First-principles data

## CoScSi₃ in #65
r2SCAN results
volume-specific absorption cross-section σ_abs/V of a small sphere in H₂O (400–700 nm): 11 μm²/μm³
volume-specific absorption cross-section σ_abs/V of a small sphere in H₂O (700–1350 nm): 7.4 μm²/μm³

## wurtzstannite Cu₂GeHgS₄
r2SCAN results
hole mass along the a-axis: 0.68 m_e
hole effective mass along b: 1.4 m_e
hole eff. mass (c direction): 1.7 m_e

## YCuSnTe2Se in Cmcm
r²SCAN+rVV10 results
average volume per atom: 26.1 Å³ per atom

## NaLiPuCl6 in P-31c
r²SCAN+rVV10 shifted to the HSE06 gap results
direct absorption onset at α = 1 μm⁻¹: 2.85 eV
calculated absorption onset relative to the band gap: 0.12 eV
direct absorption onset at α = 10 μm⁻¹: 4.05 eV
linear absorption coefficient (direct transitions, 589 nm): 0.00 per μm
theoretical maximum power conversion efficiency of a 0.5 μm thick solar cell from direct absorption: 4.1 %

## As₄HfScY₂ in #10
r2SCAN results
B_0: 97 GPa

## ZnPt(NH3)4(C2O4)2·4H2O in Immm
r²SCAN+rVV10 results
DOS effective mass m_d* of the conduction band: 14 m_e
conduction-band effective DOS at 300 K: 1.3e+21 cm⁻³
energy of the next conduction band above the lowest one: 0.05 eV
hole eff. mass: 8.9 m_e
m_h* (DOS): 13 m_e
effective density of states at the valence band edge at 300 K: 1.1e+21 cm⁻³

## Ni2P5O15 in P2/c
r²SCAN+U results
local magnetic moment on Ni: 1.86 μ_B

## Cu₄NbPd in #216
r2SCAN results
ε_2^inter(0.5 eV): 41
ε_2^inter(0.75 eV): 56
ε_2^inter(1 eV): 53
ε_2^inter(1.25 eV): 37
ε_2^inter(1.5 eV): 38
ε_2^inter(2 eV): 21